{"compound": "magnesium oxide (MgO)", "space_group": "Fm-3m, no. 225", "system": "Ga_{Mg}-H_{i} pair, charge +1, spin 1/2, about C4v symmetry, nucleus: O with 1 H at 1.03 Å and 5 Mg at 1.93 to 2.18 Å, 1.03 Å from the atom with the most spin", "method": "HSE06", "remark": "this charge is never the stable one", "oxygen-17 hyperfine interaction tensor eigenvalue closest to zero [MHz]": -139, "principal component of A(¹⁷O) with the second-largest magnitude [MHz]": -139, "¹⁷O A-tensor eigenvalue of largest magnitude [MHz]": -225, "core-polarization contribution to the ¹⁷O isotropic hyperfine coupling constant [MHz]": 21.5}
{"compound": "ordered Hf0.5Zr0.5O2", "space_group": "Pc, no. 7", "system": "Y_{Zr}-H_{i} pair, polar orthorhombic phase, Hf and Zr in alternate (001) planes, charge +1, spin 1/2, about C1 symmetry, nucleus: O with 2 Hf at 2.10 to 2.15 Å, 1 O at 2.34 Å and 1 Y at 2.40 Å, with the most spin", "method": "HSE06", "remark": "a lower, rearranged state exists", "oxygen-17 hyperfine interaction tensor eigenvalue closest to zero [MHz]": 42.3, "principal component of A(¹⁷O) with the second-largest magnitude [MHz]": 43.7, "¹⁷O A-tensor eigenvalue of largest magnitude [MHz]": -242, "core-polarization contribution to the ¹⁷O isotropic hyperfine coupling constant [MHz]": 81.5}
{"compound": "α-alumina", "system": "Hf_{Al}-Zn_{Al} pair, charge +1, spin 1/2, about C1 symmetry, nucleus: O with 3 Al at 1.88 to 1.99 Å and 1 Zn at 1.95 Å, with the most spin", "method": "HSE06", "remark": "HSE06, which gave the structure, may spread the hole too far", "oxygen-17 hyperfine interaction tensor eigenvalue closest to zero [MHz]": 35.3, "principal component of A(¹⁷O) with the second-largest magnitude [MHz]": 35.4, "¹⁷O A-tensor eigenvalue of largest magnitude [MHz]": -162, "core-polarization contribution to the ¹⁷O isotropic hyperfine coupling constant [MHz]": 55.4}
{"compound": "monoclinic HfO2", "space_group": "P21/c", "system": "La on Hf's site next to Zr on Hf's site, charge 0, spin 1/2, about C1 symmetry, nucleus: O with 1 O at 2.09 Å and 4 Hf at 2.19 to 2.46 Å, 2.09 Å from the atom with the most spin", "method": "HSE06", "oxygen-17 hyperfine interaction tensor eigenvalue closest to zero [MHz]": -2.09, "principal component of A(¹⁷O) with the second-largest magnitude [MHz]": -3.13, "¹⁷O A-tensor eigenvalue of largest magnitude [MHz]": -223, "core-polarization contribution to the ¹⁷O isotropic hyperfine coupling constant [MHz]": 62.8}
{"compound": "baddeleyite (zirconia)", "system": "Mn_{Zr}, charge +1, spin 2, about C1 symmetry, nucleus: O with 1 Mn at 1.83 Å and 2 Zr at 2.13 to 2.20 Å, 1.83 Å from the atom with the most spin", "method": "HSE06", "oxygen-17 hyperfine interaction tensor eigenvalue closest to zero [MHz]": -2.65, "principal component of A(¹⁷O) with the second-largest magnitude [MHz]": 6.94, "¹⁷O A-tensor eigenvalue of largest magnitude [MHz]": -13.4, "core-polarization contribution to the ¹⁷O isotropic hyperfine coupling constant [MHz]": 3.21}
{"compound": "β-Ga2O3", "space_group": "C2/m", "system": "Fe on Ga's site next to Zr on Ga's site, charge +1, spin 5/2, on the Ga site with 6 O at a mean 2.00 Å and the Ga site with 6 O at a mean 2.00 Å, about C1 symmetry, nucleus: O with 3 Ga at 1.87 to 2.09 Å and 1 Fe at 2.05 Å, 2.05 Å from the atom with the most spin", "method": "HSE06", "oxygen-17 hyperfine interaction tensor eigenvalue closest to zero [MHz]": -7.64, "principal component of A(¹⁷O) with the second-largest magnitude [MHz]": -7.86, "¹⁷O A-tensor eigenvalue of largest magnitude [MHz]": -16.5, "core-polarization contribution to the ¹⁷O isotropic hyperfine coupling constant [MHz]": 2.38}
{"compound": "wurtzite ZnO", "system": "Tc replacing Zn, charge +3, spin 1, about C3v symmetry, nucleus: O with 4 Zn at 1.90 to 2.00 Å, 4.36 Å from the atom with the most spin, mean of 6 alike", "method": "HSE06", "oxygen-17 hyperfine interaction tensor eigenvalue closest to zero [MHz]": -0.42, "principal component of A(¹⁷O) with the second-largest magnitude [MHz]": -0.47, "¹⁷O A-tensor eigenvalue of largest magnitude [MHz]": -1.50, "core-polarization contribution to the ¹⁷O isotropic hyperfine coupling constant [MHz]": 0.19}
{"compound": "rutile titanium dioxide", "system": "Os_{Ti}, charge +3, spin 1/2, about D2h symmetry, nucleus: O with 3 Ti at 1.91 to 1.97 Å, 5.45 Å from the atom with the most spin, mean of 4 alike", "method": "HSE06", "oxygen-17 hyperfine interaction tensor eigenvalue closest to zero [MHz]": -1.76, "principal component of A(¹⁷O) with the second-largest magnitude [MHz]": -1.78, "¹⁷O A-tensor eigenvalue of largest magnitude [MHz]": -2.20, "core-polarization contribution to the ¹⁷O isotropic hyperfine coupling constant [MHz]": 0.00}
{"compound": "zirconium silicate (ZrSiO4)", "space_group": "I41/amd, no. 141", "system": "N_{O}, charge +2, spin 1/2, about C1 symmetry, nucleus: O with 1 Si at 1.60 Å and 2 Zr at 2.16 to 2.32 Å, 2.8 Å from the atom with the most spin", "method": "HSE06", "remark": "a lower, rearranged state exists", "oxygen-17 hyperfine interaction tensor eigenvalue closest to zero [MHz]": 0.82, "principal component of A(¹⁷O) with the second-largest magnitude [MHz]": 0.94, "¹⁷O A-tensor eigenvalue of largest magnitude [MHz]": -12.9, "core-polarization contribution to the ¹⁷O isotropic hyperfine coupling constant [MHz]": 3.62}